{"compound": "MgSiO3 glass", "system": "reaction Si-O + HF → Si-F + H-O of one molecule with one Si-O bond, at one 1.61 Å bond picked as typical, with the attacked Si bonded to 4 O, and the leaving O to 2 Si and 1 Mg at angles of 126° and 130° to the bond, at the transition state", "method": "r²SCAN+rVV10", "remark": "a learned potential made the glass; other bonds change too; the attacked bond doesn't fully break; a higher saddle may lie on the way", "imaginary frequency ωi of the unstable mode in an otherwise rigid glass [cm⁻¹]": 37, "d(Si–O) between the attacked and leaving atoms [angstrom]": 1.64, "separation between the Si under attack and the incoming molecule's F [angstrom]": 2.28, "distance d(F–H) between the molecule's F and the H being transferred [angstrom]": 1.99, "O···H distance (leaving atom to transferred atom) [angstrom]": 0.98}
{"compound": "Si adlayer on the Ir(211) surface", "system": "supercell area of 1.09 nm²", "method": "r²SCAN+rVV10//rev-vdW-DF2", "remark": "at best metastable in rev-vdW-DF2", "mean reaction energy per adsorbate for forming the adlayer from SiH4(g) and H2(g), at 16.4 nm⁻² [eV]": -1.09}
{"compound": "adsorbate-free W (110) facet", "system": "N atom (in C6H18HfN3; bonded to 2 C and Hf) of the adsorbed product of the step Hf(NMe2)4 → Hf(NMe2)3* + NMe2*, surface coverage 0.88 nm⁻²", "method": "r²SCAN ΔSCF on r²SCAN+rVV10 geometries", "remark": "its lab check passed, but had no case like this; the product may have lower forms; the hole is probably overscreened in this small cell; a charge-transfer final state, so the main line may lie higher", "N 1s XPS peak position on a Fermi-referenced binding-energy scale calibrated with one measured line [eV]": 398.12}
{"compound": "gaseous AlH(NCO)", "system": "name: hydrido(isocyanato)aluminium", "method": "ωB97X-D3(BJ)", "Al Hirshfeld charge [e]": 0.45, "H Hirshfeld charge [e]": -0.14, "Hirshfeld charge on the isocyanato ligand [e]": -0.31, "Al Hirshfeld spin population": 0.80, "H Hirshfeld spin population": 0.12, "Hirshfeld spin population on the isocyanato ligand": 0.08}
{"compound": "pair of neutral Na and K atoms in vacuum", "system": "lowest-lying state found, central collision (b = 0), energy in the centre-of-mass frame", "method": "scalar-relativistic PBE0", "remark": "not checked against measurements", "turning-point distance for a collision energy of 1000 eV [angstrom]": 0.401, "turning-point distance for a collision energy of 3000 eV [angstrom]": 0.2427}
{"compound": "the aqueous cleavage of the Si-Cl bond of Si(SiH3)3-Cl (a cluster model of silicon after a halogen's etch) by water (helped by HF)", "system": "3 further explicit waters, etchant at 1 mol/L, associative path", "method": "ωB97M-V/C-PCM//B3LYP-D4", "remark": "this method missed its lab check; the change with temperature is unreliable; the vibrations don't confirm a saddle", "log10 of the pseudo-first-order Eyring rate constant per bond in s⁻¹ at 80 °C and 1 mol/L etchant": 5.3}
{"compound": "gaseous GaH2(OiPr)", "method": "PBE0-D3(BJ)", "shortest centre–ligand Ga–H bond length [angstrom]": 1.540, "maximum centre–ligand Ga–H bond distance [angstrom]": 1.550, "Ga-O bond distance, center to ligand [angstrom]": 1.774, "IAO net atomic charge on the central gallium atom [e]": 0.74, "Bader charge of the central Ga atom [e]": 1.38}
{"compound": "reaction HMe-amd* → Me-amd* + H* on Al-terminated RuAl(100)", "system": "HMe-amd: N,N'-dimethylacetamidine, Me-amd: N,N'-dimethylacetamidinate", "method": "rev-vdW-DF2", "remark": "not checked against measurements", "ΔEr (each adsorbed species calculated separately) [eV]": -0.67}
{"compound": "a-In–Ga–Zn–O with cation ratio In:Ga:Zn = 2:1:3", "system": "Zn atom (bonded to 3 O at 1.85 to 2.09 Å), quenched structure 1, no defects", "method": "HSE06 on r²SCAN geometries", "remark": "such values missed their lab check; a learned potential made the glass; the sign means little, as η is near 1", "C_Q(⁶⁷Zn) [MHz]": -47.3}
{"compound": "In in place of Ti at the head-to-tail 90° domain wall on (101) in tetragonal PbTiO3", "system": "charge -1, defect at (0.5, 0.5, 0.5) of the non-polar parent's cell, one defect per 89 Å² of wall", "method": "r²SCAN on r²SCAN+rVV10 geometries", "remark": "not checked against measurements; a lower bound", "domain-wall propagation barrier in the absence of the defect, at equal wall area [eV]": 0.047}
{"compound": "diamond cubic Si", "space_group": "Fd-3m", "system": "Ge on Si's site next to interstitial C, charge +1, spin 1/2, about Cs symmetry, nucleus: Ge with 4 Si at 2.41 to 2.50 Å, part of the defect, 3.81 Å from the atom with the most spin", "method": "r²SCAN on HSE06 geometries", "remark": "sensitive to the k-mesh; the isotropic part lacks core polarization", "⁷³Ge Fermi contact hyperfine interaction [MHz]": 1.02, "uniaxial part (A∥ − A_iso)/2 of the Ge-73 hyperfine tensor [MHz]": -0.05}
{"compound": "SiFI3 adsorbed on the Si-terminated TaSi2(10-12) surface", "method": "detailed balance with unit sticking on r²SCAN+rVV10//rev-vdW-DF2", "remark": "the same calculation in rev-vdW-DF2 missed its lab check on binding energies", "log10 k_des(200 °C) in s⁻¹": 11.2, "log10 k_des(300 °C) in s⁻¹": 12.1, "log10 k_des(400 °C) in s⁻¹": 12.8}